Calculated properties

formula  method  remark  200 °C forward rate constant, log10(k/s⁻¹)  300 °C forward rate constant, log10(k/s⁻¹)  400 °C forward rate constant, log10(k/s⁻¹)  log10 of the backward rate constant in site⁻¹ s⁻¹ at 300 °C and unit coverages  log10 of the reactive sticking coefficient at 300 °C
the reaction HCOOH* → CHOH* + O* on Ru(10-15)  harmonic transition-state theory on rev-vdW-DF2  this method missed its lab check on barriers  5.0  6.3  7.3  0.4  -0.2